Calculations on the reaction O-H* + HfCp(NMe2)3 → O-Hf(C5H5)(NMe2)2* + HNMe2 (HfCp(NMe2)3 = (cyclopentadienyl)tris(dimethylamido)hafnium) at a full inhibitor layer of benzotriazole (bound by benzotriazole + OH* → C6H4N3* + H2O; 4.2 per nm²) on amorphous HfO₂ with 6.7 OH/nm² (1.19 nm² cell) with HSE06-D3(BJ)//r²SCAN+rVV10 (remark: not checked against measurements; a surface atom is drawn up, over an unknown barrier; from a constrained structure, not a true saddle; one patch of a glass that a learned potential made) yield a transition-state energy (relative to the separated reactants) of 3.79 eV, an activation barrier (from the adsorbed state) of 4.75 eV and a shift of the transition-state energy by the inhibitor (inhibited less uninhibited surface, each at its best site) of 5.54 eV.
With rev-vdW-DF2//r²SCAN+rVV10, we obtain for the reaction [C8H18O3P]* + Mo(CO)6 → [C8H18O3P]Mo(CO)5* + CO at a full inhibitor layer of octylphosphonic acid (bound by OctPO3H2 → PC8H18O3* + ½ H2; 5.0 per nm²) on bare TiN(100) (1.78 nm² cell) (remark: not checked against measurements; from a constrained structure, not a true saddle) a transition-state energy (relative to the separated reactants) of 3.81 eV.
Calculations on the reaction Zr(NMe2)4 → C8H23N4Zr* + H* (by C-H scission; Zr(NMe2)4 = tetrakis(dimethylamido)zirconium) at a full inhibitor layer of aniline (bound by aniline → C6H6N* + ½ H2; 2.7 per nm²), less one molecule per cell, on bare W(110) (1.48 nm² cell) with optB88-vdW//r²SCAN+rVV10 (remark: not checked against measurements) yield a transition-state energy (relative to the separated reactants) of -0.41 eV, a shift of the transition-state energy by the inhibitor (inhibited less uninhibited surface, each at its best site) of 2.67 eV and a reaction energy (from the separated reactants to the adsorbed products) of -1.51 eV.
With rev-vdW-DF2//r²SCAN+rVV10, we obtain for the reaction [C4H9S]* + Ru(EtCp)(NC4H4) → EtCp* + [C4H9S]Ru(NC4H4) (Ru(EtCp)(NC4H4) = (ethylcyclopentadienyl)(pyrrolyl)ruthenium) at a full inhibitor layer of butanethiol (bound by BuSH → C4H9S* + ½ H2; 6.1 per nm²), less one molecule per cell, on pristine Cu(111) (1.48 nm² cell) (remark: not checked against measurements; an inhibitor lifts off the surface, over an unknown barrier; an unconfirmed saddle; includes a rearrangement of the surface; the top may be a constrained point on the way into the layer) a transition-state energy (relative to the separated reactants) of 2.07 eV and an activation barrier (from the adsorbed state) of 2.61 eV.